DFT results

| Compound | Space group | Method | Result |
|---|---|---|---|
| Zn2WO4 | C2/c | GW (G0W0@r2SCAN) | theoretical least direct gap 2.31 eV; quasiparticle weight at valence top 0.76; quasiparticle weight at conduction bottom 0.75; theoretical band gap with spin-orbit coupling 2.22 eV; theoretical least direct gap with spin-orbit coupling 2.26 eV |
| LiFe2I2Br6 | P-1 | HSE | theoretical least direct gap 1.49 eV; theoretical band gap with spin-orbit coupling 1.03 eV |
| Hg3SnS2F6 | P-3m1, #164 | HSE | theoretical least direct gap 4.89 eV; theoretical band gap with spin-orbit coupling 4.54 eV; theoretical least direct gap with spin-orbit coupling 4.77 eV |
| AgVO(AsO4) | P2_1/c, #14 | HSE | theoretical least direct gap 2.92 eV |
| Tl5Br4F | I4/mmm, #139 | HSE | theoretical least direct gap 2.46 eV; theoretical band gap with spin-orbit coupling 2.26 eV; theoretical least direct gap with spin-orbit coupling 2.26 eV |
| Ca2Sn3O8 | P6_3mc, #186 | HSE | theoretical least direct gap 3.95 eV; theoretical band gap with spin-orbit coupling 3.92 eV; theoretical least direct gap with spin-orbit coupling 3.95 eV |
| KNa2YBr6 | R3, #146 | HSE | theoretical least direct gap 5.82 eV; theoretical band gap with spin-orbit coupling 5.62 eV; theoretical least direct gap with spin-orbit coupling 5.70 eV |
| Sr3(BO3)P | P6_3/mmc, #194 | GW (G0W0@r2SCAN) | theoretical least direct gap 3.75 eV; quasiparticle weight at valence top 0.77; quasiparticle weight at conduction bottom 0.81; theoretical band gap with spin-orbit coupling 3.51 eV; theoretical least direct gap with spin-orbit coupling 3.74 eV |
| Al2VBr8 | C2/c, #15 | HSE | theoretical least direct gap 4.34 eV |
| CsBiGeI6 | P312, #149 | HSE | theoretical least direct gap 3.16 eV; theoretical band gap with spin-orbit coupling 2.15 eV; theoretical least direct gap with spin-orbit coupling 2.20 eV |
| Cd4Be3Si3O12S | P-43n, #218 | HSE | theoretical least direct gap 4.69 eV; theoretical band gap with spin-orbit coupling 4.66 eV |
| In2PuO6 | P4_2/mnm, #136 | HSE | theoretical least direct gap 2.48 eV |